DFT results

At the DFT-PBE level, NaBaSb (P6$_3$/mmc) shows a volume of 35.5 Å³/atom.
At the r2SCAN+rVV10 level, hexagonal zinc indium sulfide (P6$_3$mc) (remark: or more) shows a hole mass in the heaviest direction of 50 mₑ.